With r2SCAN-D4//PBE0-D3(BJ), we obtain for the gas-phase reaction HMe-amd → CH3NHC(CH3)N + CH3 (HMe-amd: N,N'-dimethylacetamidine) a ΔrH(298 K) of 292.1 kJ/mol.

Calculations on the gas-phase reaction In(NMe2)3 + HF → InF(NMe2)2 + HNMe2 with ωB97M-V//PBE0-D3(BJ) (remark: not checked against measurements) yield a ΔH_rxn at 298 K of -69.6 kJ/mol, a reaction free energy at 298 K and 1 bar of -80 kJ/mol, a reaction free energy at 500 K and 1 bar of -88 kJ/mol and a reaction free energy at 700 K and 1 bar of -96 kJ/mol.

With PBE0-D3(BJ)//ωB97X-D3(BJ), we obtain for the gas-phase reaction HfCl4 + Si(OCH3)(OSiH3)3 → Hf(OSi(OSiH3)3)Cl3 + CH3Cl (second reactant: a molecular model of a methoxy group; surface modeled: silica) (remark: not checked against measurements) a ΔrH(298 K) of -34.6 kJ/mol.

With CCSD(T)//ωB97X-D3(BJ), we obtain for the gas-phase reaction MoO2Br2 + Si(CH3)(OSiH3)3 → MoO2(CH3)Br + SiBr(OSiH3)3 (second reactant: a molecular model of a methyl; surface modeled: a low-k organosilicate) (remark: not checked against measurements) a ΔrH(298 K) of 42.9 kJ/mol.

With r2SCAN+rVV10//PBE0-D3(BJ), we obtain for the gas-phase reaction Al(MeCp)(CH3)2 → Al(MeCp)(CH3) + CH3 (remark: not checked against measurements) a ΔrH(298 K) of 297.1 kJ/mol.

With ωB97M-V//PBE0-D3(BJ), we obtain for the gas-phase reaction cyclo[CH(SiCl3)CHCHCHCH] → Cp + SiCl3 (remark: not checked against measurements) a ΔrH(298 K) of 320.4 kJ/mol.

Calculations on the gas-phase reaction Al(CH3CH(CH2)CH3)I2 → AlI2 + CH3CH(CH2)CH3 with CCSD(T)//PBE0-D3(BJ) (remark: not checked against measurements) yield a ΔrH(298 K) of 321.4 kJ/mol.

Calculations on the gas-phase reaction HfCl4 → HfCl3 + Cl with rev-vdW-DF2//PBE0-D3(BJ) (remark: not checked against measurements) yield a ΔrH(298 K) of 502.8 kJ/mol.

Calculations on the gas-phase reaction GaH2(tBu) → GaH3 + Me2C=CH2 with r2SCAN-D4//PBE0-D3(BJ) (remark: not checked against measurements) yield a ΔH_rxn at 298 K of 82.5 kJ/mol.

With optB88-vdW//PBE0-D3(BJ), we obtain for the gas-phase reaction CH3C(O)NCH2 → CH2CO + CH2NH (remark: not checked against measurements) a ΔrH(298 K) of 113.2 kJ/mol.

With r2SCAN-D4//PBE0-D3(BJ), we obtain for the gas-phase reaction AlMe2(OEt) → AlHMe2 + MeCHO (remark: not checked against measurements) a ΔH_rxn at 298 K of 205.6 kJ/mol.

With ωB97M-V//ωB97X-D3(BJ), we obtain for the gas-phase protolysis IrH(CO)4 + N2H4 → Ir(NH2NH)(CO)4 + H2 (remark: this method missed its lab check on transition metals' reaction enthalpies; a species has a lower, rearranged form) a ΔrH(298 K) of 104.5 kJ/mol, a reaction free energy ΔG at 100 °C and 1 bar of 117.9 kJ/mol, a reaction free energy ΔG at 200 °C and 1 bar of 121.3 kJ/mol, a reaction free energy ΔG at 300 °C and 1 bar of 124.4 kJ/mol and a reaction free energy ΔG at 400 °C and 1 bar of 127.2 kJ/mol.

Calculations on the gas-phase reaction cyclo[C(CCH2)CHCHCHCH] → cyclo[C(CCH)CHCHCHCH] + H with r2SCAN+rVV10//PBE0-D3(BJ) yield a ΔrH(298 K) of 335.6 kJ/mol.

With PBE0-D3(BJ), we obtain for the gas-phase reaction CH3NHCH2CH2N(CH3)CH3 → CH3N(CH3)CHCH2 + CH3NH2 (remark: not checked against measurements) a ΔrH(298 K) of 45.9 kJ/mol and an entropy change of the reaction at 298 K and 1 bar of 176 J/(mol K).

Calculations on the gas-phase protolysis WH2Cp2 + HCOOH → WH(HCOO)Cp2 + H2 with PW6B95-D3(BJ)//ωB97X-D3(BJ) (remark: the same calculation in ωB97M-V missed its lab check on transition metals' reaction enthalpies) yield a ΔrH(298 K) of -25.7 kJ/mol.

Calculations on the gas-phase reaction ScBr3 → ScBr2 + Br with optB88-vdW//PBE0-D3(BJ) (remark: not checked against measurements) yield a ΔrH(298 K) of 426.8 kJ/mol.

Calculations on the abstraction IrCl3(g) + H(g) → IrCl2(g) + HCl(g) with CCSD(T)//ωB97X-D3(BJ) (remark: the same calculation in ωB97M-V missed its lab check on transition metals' reaction enthalpies; strong spin-orbit coupling is left out) yield a ΔrH(298 K) of -187.9 kJ/mol.

Calculations on the gas-phase reaction WCp2H2 → WCp2 + H2 with r2SCAN-D4//PBE0-D3(BJ) (remark: not checked against measurements; spin-orbit coupling is treated only roughly) yield a ΔH_rxn at 298 K of 175.7 kJ/mol.

With PBE0-D3(BJ)//ωB97X-D3(BJ), we obtain for the ligand-exchange pathway from ScBr3 + Zn(C2H5)2 to Sc(C2H5)Br2 + Zn(C2H5)Br in the gas phase (remark: not checked against measurements) a ΔrH(298 K) of 16.4 kJ/mol.

With CCSD(T)//PBE0-D3(BJ), we obtain for the gas-phase reaction TiF3 → TiF2 + F a ΔrH(298 K) of 624.0 kJ/mol.

Calculations on the gas-phase ligand exchange Ir(acac)(CO)2 + SiH3N(CH3)2 → Ir(N(CH3)2)(CO)2 + SiH3OC(CH3)(CHC(CH3)(O)) (acac: acetylacetonate) with r2SCAN-D4//ωB97X-D3(BJ) (remark: not checked against measurements) yield a ΔrH(298 K) of 123.1 kJ/mol.

With PBE0-D3(BJ)//ωB97X-D3(BJ), we obtain for the gas-phase oxidative addition WCp2 + Si2H6 → W(SiH3)2Cp2 (remark: the same calculation in ωB97M-V missed its lab check on transition metals' reaction enthalpies; strong spin-orbit coupling is left out) a ΔrH(298 K) of -226.7 kJ/mol.

Calculations on the gas-phase reaction Al(CH3)2I → Al(CH3)I + CH3 with ωB97M-V//PBE0-D3(BJ) (remark: not checked against measurements) yield a ΔrH(298 K) of 349.5 kJ/mol.

Calculations on the gas-phase reaction SiF3(OEt) → SiF3(OH) + C2H4 with PBE0-D3(BJ) (remark: not checked against measurements) yield a ΔH_rxn at 298 K of 69.4 kJ/mol and a ΔrS(298 K, 1 bar) of 157 J/(mol K).